Compound; System; Functional; Remark; Initial-state O 1s binding-energy shift (relative to its element's mean in the defect-free film) [eV]; Initial-state O 1s binding-energy shift (relative to the same atom without the defect) [eV]
amorphous In-Ga-Zn-O (In:Ga:Zn = 5:1:6); "O atom (bonded to 1 In, 1 Ga and 1 Zn; 2.70 Å from the defect) at an O vacancy holding one H (charge +1; as H on metal; the missing O was bonded to 4 Zn; nearest metals Zn at 1.9 Å, Zn at 1.9 Å, Zn at 1.9 Å, Zn at 2.2 Å and Ga at 3.4 Å)"; r2SCAN; "not checked against measurements; a learned potential made the glass; without the cell's charged background, about 0.2 eV higher per unit of positive charge; with the core hole its sign may differ"; -0.26; -0.12
amorphous In-Ga-Zn-O (In:Ga:Zn = 1:4:1); "O atom (bonded to 3 Ga; 3.46 Å from the defect) at an O vacancy holding two H (charge +2; as one H on metal and a hydroxyl; the missing O was bonded to 2 Ga and 1 Zn; nearest metals Ga at 1.8 Å, Ga at 1.9 Å, Zn at 2.6 Å, Ga at 2.9 Å and Ga at 3.7 Å)"; r2SCAN; "not checked against measurements; a learned potential made the glass; without the cell's charged background, about 0.2 eV higher per unit of positive charge; with the core hole its sign may differ"; 0.59; 0.03
amorphous In-Zn oxide (In:Zn = 1:2); "O atom (bonded to 4 Zn; 3.91 Å from the defect) at an O vacancy with one H 3.9 Å away (charge -1; as H on metal; the missing O was bonded to 1 In and 3 Zn; the metals nearest to the vacant site are In at 1.7 Å, Zn at 1.8 Å, In at 2.4 Å, In at 2.5 Å and Zn at 3.2 Å)"; r2SCAN; "not checked against measurements; a learned potential made the glass; it may ionize in a larger cell; metals trap two of the electrons, and in HSE06 such forms are almost never as stable as charge +1; includes a lasting rearrangement of the glass; without the cell's charged background, about 0.2 eV higher per unit of positive charge; with the core hole its sign may differ"; 0.43; 0.04
amorphous gallium zinc oxide with an atomic Ga:Zn ratio of 1:2; "O atom (bonded to 1 Ga and 2 Zn; 3.11 Å from the defect) at interstitial H (charge +1; as a hydroxyl; nearest metals Zn at 2.3 Å, Zn at 2.5 Å, Ga at 2.6 Å, Zn at 2.8 Å and Ga at 2.9 Å)"; r2SCAN; "not checked against measurements; a learned potential made the glass; includes a lasting rearrangement of the glass; without the cell's charged background, about 0.2 eV higher per unit of positive charge; with the core hole its sign may differ"; -0.31; 0.38
amorphous Ga₂O₃; "O atom (bonded to 3 Ga; 2.23 Å from the defect) at an O vacancy (charge +2; the missing O was bonded to 3 Ga; nearest metals Ga at 1.6 Å, Ga at 2.0 Å, Ga at 2.1 Å, Ga at 3.6 Å and Ga at 3.6 Å)"; r2SCAN; "not checked against measurements; a learned potential made the glass; includes a lasting rearrangement of the glass; without the cell's charged background, about 0.2 eV higher per unit of positive charge; with the core hole its sign may differ"; 0.62; 0.70
amorphous In-Ga oxide (In:Ga = 1:5); "O atom (bonded to 1 In and 2 Ga; 2.39 Å from the defect) at an O vacancy (charge 0; the missing O was bonded to 1 In and 2 Ga; nearest metals Ga at 1.5 Å, In at 1.8 Å, Ga at 2.3 Å, Ga at 3.2 Å and Ga at 3.4 Å)"; r2SCAN; "not checked against measurements; a learned potential made the glass; with the core hole its sign may differ"; 0.25; 0.48
amorphous indium zinc oxide with an atomic In:Zn ratio of 1:1; "O atom (bonded to 2 In and 1 Zn; 3.41 Å from the defect) at an O vacancy with one H 2.0 Å away (charge -1; as H on metal; the missing O was bonded to 1 In and 3 Zn; the metals nearest to the vacant site are In at 1.6 Å, Zn at 1.9 Å, Zn at 2.1 Å, Zn at 2.6 Å and Zn at 3.3 Å)"; r2SCAN; "not checked against measurements; a learned potential made the glass; it may ionize in a larger cell; metals trap two of the electrons, and in HSE06 such forms are almost never as stable as charge +1; without the cell's charged background, about 0.2 eV higher per unit of positive charge; with the core hole its sign may differ"; -0.64; 0.00
amorphous gallium zinc oxide with an atomic Ga:Zn ratio of 1:1; "O atom (bonded to 1 Ga and 2 Zn; 2.93 Å from the defect) at an O vacancy holding one H (charge +1; as H on metal; the missing O was bonded to 2 Ga and 1 Zn; nearest metals Zn at 1.9 Å, Ga at 2.0 Å, Ga at 3.1 Å, Zn at 3.3 Å and Zn at 3.5 Å)"; r2SCAN; "not checked against measurements; a learned potential made the glass; without the cell's charged background, about 0.2 eV higher per unit of positive charge; with the core hole its sign may differ"; -0.18; 0.10
amorphous In-Ga-Zn-O (In:Ga:Zn = 1:2:1); "O atom (bonded to 2 Ga and 1 Zn; 3.04 Å from the defect) at interstitial H (charge -1; as H on metal; nearest metals Ga at 1.6 Å, In at 2.1 Å, Zn at 2.9 Å, Zn at 3.4 Å and Zn at 3.4 Å)"; r2SCAN; "not checked against measurements; a learned potential made the glass; usually not the lowest form at this charge; includes a lasting rearrangement of the glass; without the cell's charged background, about 0.2 eV higher per unit of positive charge; with the core hole its sign may differ"; 0.05; -0.08
amorphous gallium zinc oxide with an atomic Ga:Zn ratio of 1:5; "O atom (bonded to 1 Ga and 3 Zn; 3.76 Å from the defect) at an O vacancy (charge +2; the missing O was bonded to 4 Zn; nearest metals Zn at 2.1 Å, Zn at 2.4 Å, Zn at 2.5 Å, Zn at 2.5 Å and Zn at 3.0 Å)"; r2SCAN; "not checked against measurements; a learned potential made the glass; without the cell's charged background, about 0.2 eV higher per unit of positive charge; with the core hole its sign may differ"; 0.11; -0.35
amorphous In-Zn oxide (In:Zn = 1:5); "O atom (bonded to 4 Zn; 2.90 Å from the defect) at interstitial H (charge -1; as H on metal; nearest metals Zn at 1.6 Å, Zn at 1.9 Å, Zn at 2.1 Å, Zn at 3.0 Å and Zn at 3.1 Å)"; r2SCAN; "not checked against measurements; a learned potential made the glass; usually not the lowest form at this charge; without the cell's charged background, about 0.2 eV higher per unit of positive charge; with the core hole its sign may differ"; -0.03; -0.21
amorphous In-Ga-Zn-O (In:Ga:Zn = 1:1:4); "O atom (bonded to 1 In and 3 Zn; 3.13 Å from the defect) at an O vacancy holding one H (charge -1; as H on metal; the missing O was bonded to 1 In and 2 Zn; nearest metals Zn at 1.6 Å, Zn at 1.8 Å, In at 1.8 Å, In at 2.8 Å and Zn at 2.8 Å)"; r2SCAN; "not checked against measurements; a learned potential made the glass; metals trap two of the electrons, and in HSE06 such forms are almost never as stable as charge +1; without the cell's charged background, about 0.2 eV higher per unit of positive charge; with the core hole its sign may differ"; 0.24; -0.01
amorphous indium gallium oxide with an atomic In:Ga ratio of 2:1; "O atom (bonded to 2 In and 1 Ga; 3.03 Å from the defect) at interstitial H (charge +1; as a hydroxyl; nearest metals Ga at 2.4 Å, In at 2.6 Å, Ga at 2.8 Å, Ga at 2.9 Å and In at 3.0 Å)"; r2SCAN; "not checked against measurements; a learned potential made the glass; without the cell's charged background, about 0.2 eV higher per unit of positive charge; with the core hole its sign may differ"; 0.25; 0.05
amorphous In-Zn oxide (In:Zn = 5:1); "O atom (bonded to 3 In; 2.03 Å from the defect) at interstitial H (charge -1; as a hydroxyl; nearest metals In at 2.5 Å, In at 2.5 Å, In at 2.6 Å, In at 2.9 Å and In at 2.9 Å)"; r2SCAN; "not checked against measurements; a learned potential made the glass; the structure isn't a minimum in HSE06; it may ionize in a larger cell; metals trap two of the electrons, and in HSE06 such forms are almost never as stable as charge +1; includes a lasting rearrangement of the glass; without the cell's charged background, about 0.2 eV higher per unit of positive charge; with the core hole its sign may differ"; 0.22; 0.31
amorphous In-Ga-Zn-O (In:Ga:Zn = 2:3:1); "O atom (bonded to 1 Ga and 2 Zn; 1.84 Å from the defect) at interstitial H (charge -1; as a hydroxyl; nearest metals Ga at 2.3 Å, In at 2.8 Å, In at 2.8 Å, In at 2.9 Å and Ga at 2.9 Å)"; r2SCAN; "not checked against measurements; a learned potential made the glass; metals trap two of the electrons, and in HSE06 such forms are almost never as stable as charge +1; includes a lasting rearrangement of the glass; without the cell's charged background, about 0.2 eV higher per unit of positive charge; with the core hole its sign may differ"; 0.12; 0.18
amorphous indium gallium oxide with an atomic In:Ga ratio of 1:2; "O atom (bonded to 2 In and 2 Ga; 3.25 Å from the defect) at an O vacancy (charge 0; the missing O was bonded to 1 In and 2 Ga; nearest metals In at 1.7 Å, Ga at 1.8 Å, Ga at 2.8 Å, Ga at 3.1 Å and In at 3.3 Å)"; r2SCAN; "not checked against measurements; a learned potential made the glass; includes a lasting rearrangement of the glass; with the core hole its sign may differ"; -0.22; -0.15
amorphous In-Ga-Zn-O (In:Ga:Zn = 3:1:1); "O atom (bonded to 3 In and 1 Ga; 3.10 Å from the defect) at an O vacancy (charge +2; the missing O was bonded to 2 In and 2 Zn; nearest metals Zn at 2.2 Å, In at 2.5 Å, Zn at 2.6 Å, In at 2.7 Å and Zn at 3.6 Å)"; r2SCAN; "not checked against measurements; a learned potential made the glass; without the cell's charged background, about 0.2 eV higher per unit of positive charge; with the core hole its sign may differ"; 0.02; 0.29
amorphous In2O3; "O atom (bonded to 4 In; 3.65 Å from the defect) (the higher in shift of 2 such) at interstitial H (charge -1; as a hydroxyl; nearest metals In at 2.5 Å, In at 2.6 Å, In at 2.6 Å, In at 2.7 Å and In at 3.0 Å)"; r2SCAN; "not checked against measurements; a learned potential made the glass; it may ionize in a larger cell; metals trap two of the electrons, and in HSE06 such forms are almost never as stable as charge +1; includes a lasting rearrangement of the glass; without the cell's charged background, about 0.2 eV higher per unit of positive charge; with the core hole its sign may differ"; 0.72; -0.01
amorphous indium zinc oxide with an atomic In:Zn ratio of 2:1; "O atom (bonded to 3 In; to 4 In without the defect; 2.76 Å from the defect) at an O vacancy holding one H (charge +1; as H on metal; the missing O was bonded to 3 In; nearest metals In at 1.7 Å, In at 2.0 Å, In at 3.3 Å, Zn at 3.5 Å and In at 3.6 Å)"; r2SCAN; "not checked against measurements; a learned potential made the glass; includes a lasting rearrangement of the glass; without the cell's charged background, about 0.2 eV higher per unit of positive charge; with the core hole its sign may differ"; -0.57; -0.35
amorphous In-Ga-Zn-O (In:Ga:Zn = 2:1:3); "O atom (bonded to 2 In and 2 Zn; 3.61 Å from the defect) at interstitial H (charge -1; as a hydroxyl; nearest metals Zn at 2.6 Å, Zn at 2.6 Å, In at 2.6 Å, In at 2.8 Å and In at 2.8 Å)"; r2SCAN; "not checked against measurements; a learned potential made the glass; it may ionize in a larger cell; metals trap two of the electrons, and in HSE06 such forms are almost never as stable as charge +1; includes a lasting rearrangement of the glass; without the cell's charged background, about 0.2 eV higher per unit of positive charge; with the core hole its sign may differ"; 0.17; 0.01
amorphous Ga-Zn oxide (Ga:Zn = 5:1); "O atom (bonded to 3 Ga and 1 Zn; 2.73 Å from the defect) at interstitial H (charge -1; as H on metal; nearest metals Ga at 1.7 Å, Ga at 1.9 Å, Ga at 2.7 Å, Ga at 3.3 Å and Ga at 3.4 Å)"; r2SCAN; "not checked against measurements; a learned potential made the glass; usually not the lowest form at this charge; without the cell's charged background, about 0.2 eV higher per unit of positive charge; with the core hole its sign may differ"; 0.01; -0.06
amorphous gallium zinc oxide with an atomic Ga:Zn ratio of 2:1; "O atom (bonded to 2 Ga and 1 Zn; 2.94 Å from the defect) at interstitial H (charge -1; as H on metal; nearest metals Ga at 1.5 Å, Ga at 3.3 Å, Zn at 3.3 Å, Ga at 3.3 Å and Ga at 3.4 Å)"; r2SCAN; "not checked against measurements; a learned potential made the glass; usually not the lowest form at this charge; includes a lasting rearrangement of the glass; without the cell's charged background, about 0.2 eV higher per unit of positive charge; with the core hole its sign may differ"; -0.30; 0.02
amorphous In-Ga-Zn oxide (In:Ga:Zn = 1:3:6); "O atom (bonded to 2 Ga and 1 Zn; 2.86 Å from the defect) at an O vacancy holding one H (charge +1; as H on metal; the missing O was bonded to 1 Ga and 3 Zn; nearest metals Ga at 1.7 Å, Zn at 2.0 Å, Zn at 2.1 Å, Zn at 2.6 Å and Zn at 3.4 Å)"; r2SCAN; "not checked against measurements; a learned potential made the glass; without the cell's charged background, about 0.2 eV higher per unit of positive charge; with the core hole its sign may differ"; -0.06; 0.09
amorphous indium gallium oxide with an atomic In:Ga ratio of 1:1; "O atom (bonded to 3 In and 1 Ga; 3.64 Å from the defect) at an O vacancy holding one H (charge +1; as H on metal; the missing O was bonded to 3 In and 1 Ga; nearest metals Ga at 1.9 Å, In at 2.3 Å, In at 2.6 Å, In at 2.7 Å and Ga at 3.6 Å)"; r2SCAN; "not checked against measurements; a learned potential made the glass; without the cell's charged background, about 0.2 eV higher per unit of positive charge; with the core hole its sign may differ"; 0.13; 0.09
amorphous In-Ga-Zn-O (In:Ga:Zn = 4:1:1); "O atom (bonded to 2 In and 1 Ga; 3.20 Å from the defect) at interstitial H (charge -1; as H on metal; nearest metals In at 1.8 Å, In at 3.1 Å, In at 3.4 Å, In at 3.5 Å and In at 3.5 Å)"; r2SCAN; "not checked against measurements; a learned potential made the glass; usually not the lowest form at this charge; without the cell's charged background, about 0.2 eV higher per unit of positive charge; with the core hole its sign may differ"; -0.14; -0.17
amorphous InGaZnO₄; "O atom (bonded to 2 In and 1 Ga; 3.43 Å from the defect) at interstitial H (charge +1; as a hydroxyl; nearest metals Ga at 2.5 Å, Ga at 2.5 Å, In at 2.8 Å, In at 2.8 Å and Ga at 3.2 Å)"; r2SCAN; "not checked against measurements; a learned potential made the glass; includes a lasting rearrangement of the glass; without the cell's charged background, about 0.2 eV higher per unit of positive charge; with the core hole its sign may differ"; -0.57; -0.20
amorphous In-Ga-Zn-O (In:Ga:Zn = 3:2:1); "O atom (bonded to 2 In and 1 Ga; 3.96 Å from the defect) at an O vacancy (charge 0; the missing O was bonded to 1 In, 2 Ga and 1 Zn; nearest metals Ga at 1.8 Å, In at 1.8 Å, Zn at 2.5 Å, Ga at 2.5 Å and Ga at 3.5 Å)"; r2SCAN; "not checked against measurements; a learned potential made the glass; with the core hole its sign may differ"; -0.59; 0.05
amorphous In-Ga-Zn-O (In:Ga:Zn = 1:1:2); "O atom (bonded to 1 In, 1 Ga and 1 Zn; 3.09 Å from the defect) at an O vacancy with one H 3.4 Å away (charge -1; as H on metal; the missing O was bonded to 1 Ga and 3 Zn; the metals nearest to the vacant site are Zn at 1.5 Å, Ga at 1.6 Å, Zn at 2.8 Å, Zn at 3.3 Å and Zn at 3.4 Å)"; r2SCAN; "not checked against measurements; a learned potential made the glass; metals trap two of the electrons, and in HSE06 such forms are almost never as stable as charge +1; without the cell's charged background, about 0.2 eV higher per unit of positive charge; with the core hole its sign may differ"; -0.04; 0.05